Calculated properties

Si diffusion along the coincidence interface of Cu(111) with bcc Ta(110), matched at 14:10 surface cells, rotated by 10.2°, Ta strained by 3.1% and -2.7%
functional: DFT (PBEsol)
remark: the same calculation in r2SCAN missed its lab check; an idealized interface
migration barrier of the Si interstitial or interstitialcy (along [-101]): 0.83 eV
migration barrier of the Si interstitial or interstitialcy (along [1-21]): 0.83 eV

Si transport along the coincidence interface of Mo(110) with TaN(0001) of WC type, Ta-terminated, matched at 15:14 surface cells, rotated by 0.4°, TaN strained by 1.4% and -0.7%
functional: r2SCAN meta-GGA
remark: this method missed its lab check; an idealized interface; may depend on the cell's width
migration barrier of the Si interstitial or interstitialcy (along [-111]): 2.85 eV

Si diffusion along the Σ5 (210)[001] symmetric tilt grain boundary in bcc W
functional: r2SCAN meta-GGA
remark: this method missed its lab check
migration barrier of the Si interstitial or interstitialcy (along [1-20]): 2.55 eV